DFT results

Q: What does SOGGA11 give for Sn replacing S (Sn_S) (site 1 of 3) in GeS2 (Fdd2, no. 43) (1 in 24) (remark: doubtful: it includes the strain energy of another functional's geometry)?
A: The ΔE_sub is 1.26 eV.

Q: What does HSE06 give for Sb substituting for Te (next to 1 Cd and 3 Zn) in Cd3HgZn2Te6 (Pm) (1 in 12) (remark: doubtful: it includes the strain energy of another functional's geometry)?
A: The ΔE_sub is 1.91 eV.

Task: estimate the r2SCAN+rVV10 result for Rh replacing Hf (Rh_Hf) in cubic Hf3N4 (1 in 12).
Answer: ΔE_sub 7.14 eV

Task: estimate the optPBE-vdW result for Al replacing Ni (Al_Ni) in Nb2PtNi (P4/mmm, no. 123) (1 in 8) (remark: doubtful: it includes the strain energy of another functional's geometry).
Answer: ΔE_sub -0.41 eV

Task: estimate the r²SCAN result for Ba replacing K (Ba_K) in K2SrCd2O4 (C2/m, no. 12) (1 in 6).
Answer: ΔE_sub -1.71 eV

Task: estimate the SCAN result for vanadium replacing Pb in beta-PbO2 (1 in 8) (remark: doubtful: it includes the strain energy of another functional's geometry).
Answer: ΔE_sub -4.77 eV

Task: estimate the LDA result for Ba replacing Rb (Ba_Rb) in RbNaMg2P2 (P4mm, no. 99) (1 in 8) (remark: doubtful: it includes the strain energy of another functional's geometry).
Answer: ΔE_sub -0.29 eV

Task: estimate the r²SCAN result for Hg replacing Zn (Hg_Zn) in BeZnSi2As4 (I-4, no. 82) (1 in 4).
Answer: ΔE_sub 1.25 eV

Task: estimate the PBEsol+D3(BJ) result for Cd substituting for Hg (site 5 of 5) in Hg5Zn2Se2Te5 (Cm) (1 in 15) (remark: doubtful: it includes the strain energy of another functional's geometry).
Answer: ΔE_sub -0.28 eV

Q: What does PET-OMat-S (machine-learned potential) give for Cu replacing Ni (Cu_Ni) in IrRhNi2Al4 (P4/mmm, no. 123) (1 in 8)?
A: The ΔE_sub is 0.86 eV.

Q: What does PET-OMat-S (machine-learned potential) give for C replacing N (C_N) in B5N4P (I-4, no. 82) (1 in 16)?
A: The ΔE_sub is 2.32 eV.

Task: estimate the GGA-PBEsol result for Al replacing Pt (Al_Pt) (next to 6 Pt and 6 Rh) in Rh5Pt7 (C2/m, no. 12) (1 in 21).
Answer: ΔE_sub -2.52 eV